DFT results

1. zincblende aluminum arsenide (F-43m, cubic), boron interstitial defect (B_i), q = +1, defect density 1×10²⁰ cm⁻³, RTA at 300 K, without phonon-carrier scattering: HSE06 (partly with r²SCAN force constants) + T-matrix and Boltzmann transport (remark: the same calculation in r2SCAN missed its lab check on dopants that give free carriers; the defect's scattering is probably a little low; from a small supercell, whose images affect the defect strongly) frequency below which phonons carry 50% of the heat 2.4 THz, phonon MFP at 50% thermal conductivity accumulation 120 nm
2. 4H-SiC (P63mc), vacancy on C's site, 4H polytype, quasi-cubic (k) C site, charge +2, no free-carrier scattering, 1e20 defects/cm³, 300 K, relaxation-time approximation: HSE06 (partly with r²SCAN force constants) + T-matrix and Boltzmann transport (remark: the same calculation in r2SCAN missed its lab check on dopants that give free carriers; the defect's scattering is probably a little low; from a small supercell, whose images affect the defect strongly; a lower structure may have been missed; this charge state may not be the stable one) frequency below which phonons carry 50% of the heat 2.6 THz, phonon MFP at 50% thermal conductivity accumulation 1800 nm